| Compound | Space group | System | Functional | Remark | Pair interaction energy (negative = attractive) [eV] |
|---|---|---|---|---|---|
| Cu₇IrAl₈O₁₆ | No. 10 | large pair separation | Hartree-Fock | doubtful: it includes the strain energy of another functional's geometry | 0.056 |